| Compound | Symmetry | System | Theory | Remark | Result |
|---|---|---|---|---|---|
| Ta4WC2N3 | P3m1 | neutral missing N atom (VN) (site 1 of 3), 40-atom host supercell, chemical potentials taken from the elemental phases | BEEF-vdW | doubtful: it includes the strain energy of another functional's geometry | defect formation energy 3.88 eV |
| Au-Cu-Bi compound Au8Cu4Bi | C2/m | neutral missing Au atom (VAu) (site 2 of 4), 26-atom host supercell, chemical potentials taken from the elemental phases | r²SCAN | - | defect formation energy 0.51 eV |
| Li2ZnGeO4 | Pmn21 | (010) surface, 11.0 Å film | HSE | - | ionization energy 7.29 eV |
| B2 cobalt aluminide | Pm-3m | Hf on the Al site (HfAl), with 6.25% hafnium | r²SCAN+rVV10 | - | N(E) within ~0.4 eV of EF 0.507 states/eV per atom |